Calculated properties

We ran TPSSh on Cd4SeTe3 [Pm, No. 6] (ε_biax = -1.5% in the (001) plane) and found that its theoretical VBM–CBM gap is 1.24 eV.
When MnTe2 (manganese ditelluride) [P-3m1, No. 164] (keeping the VTe2 lattice) is calculated with r²SCAN+rVV10, the theoretical VBM–CBM gap is 0.00 eV.
When NaTl3Br4 [Cmmm] is calculated with r²SCAN, the theoretical VBM–CBM gap is 2.39 eV.
We ran r²SCAN+SOC on TaNbW2Mo8 [P-1, No. 2] (ε_biax = +2.4% in the (100) plane) and found that its theoretical VBM–CBM gap is 0.00 eV.
We ran HSE06 on CeSnO4 [P4/nmm, No. 129] (2/2 SL) and found that its theoretical VBM–CBM gap is 2.28 eV.
We ran optPBE-vdW on HfCuNi [I4mm] and found that its theoretical VBM–CBM gap is 0.00 eV.
When Hf2GeN4 [P-3m1, No. 164] is calculated with HISS, the theoretical VBM–CBM gap is 1.60 eV.
When MgSn2 [C2/m, No. 12] is calculated with PBEsol, the theoretical VBM–CBM gap is 0.00 eV.
We ran DD-RSH-CAM on Al2PSb [Pmc21, No. 26] (at 2 gigapascals) and found that its theoretical VBM–CBM gap is 1.38 eV.
We ran HSE06 on SrPdGa3 [I4mm] and found that its theoretical VBM–CBM gap is 0.00 eV.
We ran HSE06 on Sn2Ge2SSe3 [Pm] (+2% biaxial strain in the (001) plane) and found that its theoretical VBM–CBM gap is 1.36 eV.
When SiSO [I212121, No. 24] is calculated with r²SCAN, the theoretical VBM–CBM gap is 4.01 eV.
When Ru3Pt2Ni [P4/mmm] (+1.5% biaxial strain in the (100) plane) is calculated with SCAN, the theoretical VBM–CBM gap is 0.00 eV.
When CaMg5La4 [P2/m, No. 10] is calculated with HSE06, the theoretical VBM–CBM gap is 0.00 eV.
When Ir2Ru [Immm] is calculated with HISS+SOC, the theoretical VBM–CBM gap is 0.00 eV.
We ran HSE06 on MnFeO3 [R3] (remark: doubtful) and found that its theoretical VBM–CBM gap is 2.05 eV.
When TiCd2 [P4/nmm, No. 129] (keeping the TiAg2 lattice) is calculated with OFR2, the theoretical VBM–CBM gap is 0.00 eV.
We ran r²SCAN on Bi2ScAlO6 [R3, No. 146] ((0001) biaxial strain, ε∥ = +1.5%, ε⊥ = 0) and found that its theoretical VBM–CBM gap is 3.45 eV.
We ran HSE06 on ZnCd5Te6 [P31m, No. 157] and found that its theoretical VBM–CBM gap is 1.63 eV.
When In4BSb5 [Imm2, No. 44] (ε_biax = +0.5% in the (001) plane) is calculated with HSE03, the theoretical VBM–CBM gap is 0.00 eV.
When MgZnC4N4S4 [I-4, No. 82] is calculated with GW (G₀W₀@HSE06), the theoretical VBM–CBM gap is 7.01 eV.
When Zn2Al2S2Se3 [P-3m1, No. 164] is calculated with r²SCAN+D3(BJ), the theoretical VBM–CBM gap is 0.86 eV.
We ran LDA on TiS [P63/mmc] (-1.6% biaxial strain in the (10-10) plane) and found that its theoretical VBM–CBM gap is 0.00 eV.
When TiWNi2Zn2 [P-3m1, No. 164] is calculated with HSEsol+SOC, the theoretical VBM–CBM gap is 0.00 eV.